{"formula": "tetragonal SnO", "case": "-3% uniaxial strain along [110]", "xc": "HSE06+D3(BJ)", "theoretical band gap [eV]": 0.00, "experiment": "unstrained SnO (P4/nmm): band gap 0.7 eV"}